Sc4InB2N7 (space group R-3m), under an applied pressure of 4.5 GPa by r2SCAN -> volume 9.8 Å³/atom
MgMn2SeTe2 (space group Immm) by r2SCAN (remark: not the ground state) -> volume 23.9 Å³/atom